G0W0@ωB97X-D3(BJ)//ωB97X-D3(BJ) run on gaseous VCl3(NHtBu), name: (tert-butylamido)trichlorovanadium (remark: not checked against measurements) finished: EB of occupied level 13 (numbered from the HOMO, degenerate levels grouped) = 13.2 eV, EB of occupied level 14 (numbered from the HOMO, degenerate levels grouped) = 13.2 eV, EB of occupied level 15 (numbered from the HOMO, degenerate levels grouped) = 13.5 eV, EB of occupied level 16 (numbered from the HOMO, degenerate levels grouped) = 13.5 eV, EB of occupied level 17 (numbered from the HOMO, degenerate levels grouped) = 13.6 eV, EB of occupied level 18 (numbered from the HOMO, degenerate levels grouped) = 14.0 eV